First-principles data

rhombohedral PtPbF6 in R-3m by an optimally tuned hybrid (PBE-based, with a spin-orbit correction) → offset of the lowest direct gap above the band gap, calculated with the optimally tuned hybrid 0.39 eV
rock-salt TlCl in Fm-3m by an optimally tuned hybrid (PBE-based, with a spin-orbit correction) → offset of the lowest direct gap above the band gap, calculated with the optimally tuned hybrid 0.00 eV
trigonal Au7P10I in P-31m by an optimally tuned hybrid (PBE-based, with a spin-orbit correction) → offset of the lowest direct gap above the band gap, calculated with the optimally tuned hybrid 0.13 eV
orthorhombic CuLi3S2 in Ibam by an optimally tuned hybrid (PBE-based, with a spin-orbit correction) → offset of the lowest direct gap above the band gap, calculated with the optimally tuned hybrid 0.03 eV
orthorhombic Pa2SrO6 in Immm by an optimally tuned hybrid (PBE-based, with a spin-orbit correction) → offset of the lowest direct gap above the band gap, calculated with the optimally tuned hybrid 0.06 eV
monoclinic NbLuSr2O6 in P21/c by an optimally tuned hybrid (PBE-based, with a spin-orbit correction) → offset of the lowest direct gap above the band gap, calculated with the optimally tuned hybrid 0.00 eV
rhombohedral MgNaAs in R-3m by an optimally tuned hybrid (PBE-based, with a spin-orbit correction) → offset of the lowest direct gap above the band gap, calculated with the optimally tuned hybrid 0.00 eV
cubic perovskite cesium magnesium fluoride by an optimally tuned hybrid (PBE-based, with a spin-orbit correction) → offset of the lowest direct gap above the band gap, calculated with the optimally tuned hybrid 0.00 eV
monoclinic Sn2SI2 in C2/m by an optimally tuned hybrid (PBE-based, with a spin-orbit correction) → offset of the lowest direct gap above the band gap, calculated with the optimally tuned hybrid 0.12 eV
Cs2Se in Fm-3m by an optimally tuned hybrid (PBE-based, with a spin-orbit correction) → offset of the lowest direct gap above the band gap, calculated with the optimally tuned hybrid 0.57 eV
chalcopyrite zinc germanium nitride by an optimally tuned hybrid (PBE-based, with a spin-orbit correction) → offset of the lowest direct gap above the band gap, calculated with the optimally tuned hybrid 0.00 eV
trigonal RbCs2Cl3 in P-3m1 by an optimally tuned hybrid (PBE-based, with a spin-orbit correction) → offset of the lowest direct gap above the band gap, calculated with the optimally tuned hybrid 0.00 eV
rhombohedral rubidium hexafluorotantalate in R-3 by an optimally tuned hybrid (PBE-based, with a spin-orbit correction) → offset of the lowest direct gap above the band gap, calculated with the optimally tuned hybrid 0.03 eV
cubic RbCsBr2 in Fm-3m by an optimally tuned hybrid (PBE-based, with a spin-orbit correction) → offset of the lowest direct gap above the band gap, calculated with the optimally tuned hybrid 0.00 eV
Li2BeF4 in Fd-3m by an optimally tuned hybrid (PBE-based) → offset of the lowest direct gap above the band gap, calculated with the optimally tuned hybrid 0.02 eV, tuned amount of Fock exchange in the short range 47.7 %, spatial spread of the Wannier orbital on which the hybrid functional is tuned 0.54 Å²
cubic perovskite potassium magnesium fluoride by an optimally tuned hybrid (PBE-based) → offset of the lowest direct gap above the band gap, calculated with the optimally tuned hybrid 0.29 eV, tuned amount of Fock exchange in the short range 46.5 %, spatial spread of the Wannier orbital on which the hybrid functional is tuned 0.67 Å²
rhombohedral yttrium oxychloride in R-3m by an optimally tuned hybrid (PBE-based, with a spin-orbit correction) → offset of the lowest direct gap above the band gap, calculated with the optimally tuned hybrid 0.54 eV
Mg2H(BH4)3 in C2 by an optimally tuned hybrid (PBE-based) → offset of the lowest direct gap above the band gap, calculated with the optimally tuned hybrid 0.53 eV, tuned amount of Fock exchange in the short range 53.1 %, spatial spread of the Wannier orbital on which the hybrid functional is tuned 1.28 Å²
YCuOSe in R-3m by an optimally tuned hybrid (PBE-based, with a spin-orbit correction) → offset of the lowest direct gap above the band gap, calculated with the optimally tuned hybrid 0.07 eV
rhombohedral cesium hexafluorotantalate in R-3 by an optimally tuned hybrid (PBE-based, with a spin-orbit correction) → offset of the lowest direct gap above the band gap, calculated with the optimally tuned hybrid 0.10 eV
monoclinic VNaRb2O4 in P21/m by an optimally tuned hybrid (PBE-based, with a spin-orbit correction) → offset of the lowest direct gap above the band gap, calculated with the optimally tuned hybrid 0.12 eV
orthorhombic PtRb2S2 in Immm by an optimally tuned hybrid (PBE-based, with a spin-orbit correction) → offset of the lowest direct gap above the band gap, calculated with the optimally tuned hybrid 0.61 eV
monoclinic Nb2Br7F3 in C2 by an optimally tuned hybrid (PBE-based, with a spin-orbit correction) → offset of the lowest direct gap above the band gap, calculated with the optimally tuned hybrid 0.01 eV
AlBO3 in Pbca by an optimally tuned hybrid (PBE-based) → offset of the lowest direct gap above the band gap, calculated with the optimally tuned hybrid 0.00 eV, tuned amount of Fock exchange in the short range 38.3 %, spatial spread of the Wannier orbital on which the hybrid functional is tuned 0.78 Å²